DFT results

Calculations on Ta2MnFe3 (P63/mmc) with DFT (r2SCAN) yield a shear modulus of 103 GPa and a Young's modulus of 261 GPa. Calculations on ZrMoO4 (I41/amd) with vdW-DF-cx yield a net moment of 0.00 μB per atom. With r2SCAN+rVV10, we obtain for Sr2H3I (P-3m1) a density of 4.32 g/cm³, an energy above competing phases of -3 meV/atom and a cohesive energy of 3.09 eV/atom. With DFT (r2SCAN), we obtain for MgCu2-type BaPd2 a net moment of 0.00 μB per atom.